Calculated properties

With DFT (r2SCAN), we obtain for WAlGe (space group P3212) a formation energy from the elements of -0.08 eV/atom.
Calculations on F-43m BP(110) on R3c ZnSnO3(11-20) with r2SCAN+rVV10 yield an ideal work of separation (W_sep) of 2.84 J/m2, a shortest nearest-neighbor distance across the interface of 1.45 angstrom and an interface dipole potential step ΔV of -0.0274 eV.